Within r2SCAN+U shifted to the HSE06 gap, Cd2Cr3O8 [P-1, No. 2] is found to have a refractive index (589 nm, 48° from c) of 2.52, a n (λ = 589 nm, E at 22° to a) of 2.97 and a principal refractive index at 589 nm (27° from b) of 3.59. Cl4CrLi2 [C2/c, No. 15] was studied in r2SCAN+U, where its principal EFG component V_zz at the Cr site equals -5.67 ×10²¹ V/m², its quadrupole asymmetry parameter for chromium equals 0.01, its magnitude of the Cr quadrupole coupling constant equals 20.6 MHz and its highest nuclear quadrupole resonance frequency of chromium equals 10.3 MHz. K2NaCa2TiSi7O19(OH) [P-1] was studied in r2SCAN shifted to the HSE06 gap, where its long-wavelength refractive index equals 1.61, its electronic part of the relative permittivity (ε_el) equals 2.60, its n(589 nm) equals 1.63, its long-wavelength Δn equals 0.031, its birefringence at 589 nm equals 0.034 and its Abbe number (ν_d) equals 53. Within DFT-r2SCAN, HfZrV4 [F222] is found to have an atomic volume of 17.0 A^3/atom. Within DFT-r2SCAN, Be2F8K2Yb [R-3m, No. 166] is found to have an atomic volume of 12.7 A^3/atom. Within DFT-r2SCAN, AgGaPd6 [P4/mmm, No. 123] is found to have a closest Pd–Ga contact distance of 2.69 angstrom, a nearest-neighbour Pd–Pd distance of 2.69 angstrom and a closest Pd–Ag contact distance of 2.80 angstrom. Within r2SCAN+rVV10, BiPuSe4Tl2 [P2/m, No. 10] is found to have an electron m* at 4° relative to [101] of 0.21 mₑ, an electron effective mass along the b axis of 0.26 mₑ and an electron m* at 9° relative to [10−1] of 1.7 mₑ. C8H9ClO2 [Pnma, No. 62] was studied in r2SCAN+rVV10, where its atomic volume equals 9.4 A^3/atom. RaSr3Ti4O12 [P4/mmm] was studied in DFT-r2SCAN, where its hole effective mass in the ab plane equals 2.1 mₑ and its hole effective mass along the c axis equals 2.5 mₑ. Within r2SCAN+rVV10 shifted to the HSE06 gap, DyHo2Rb3S6 [C2/m, No. 12] (remark: 4f levels left out) is found to have a direct-transition absorption onset at α = 1 × 10⁴ cm⁻¹ of 3.90 eV, a calculated onset energy in excess of the band gap E_g of 0.70 eV, a direct-transition absorption onset at α = 10 × 10⁴ cm⁻¹ of 3.96 eV, an α_dir(589 nm) of 0.00 per μm and an ideal solar cell efficiency for a 0.5 μm thick absorber with direct absorption only of 0.1 %. O4PtRh [P2/m, No. 10] was studied in DFT-r2SCAN, where its elastic constant C11 equals 252 GPa, its elastic constant C12 equals 138 GPa, its elastic constant C13 equals 220 GPa, its elastic constant C22 equals 498 GPa, its elastic constant C23 equals 176 GPa and its elastic constant C33 equals 322 GPa. Within DFT-r2SCAN, CdAlRhS4 [P4122] is found to have an average Bader charge of Cd of 0.92 e, an average Bader charge of Al of 2.34 e, an average Bader charge of Rh of 0.65 e and an average Bader charge of S of -0.98 e.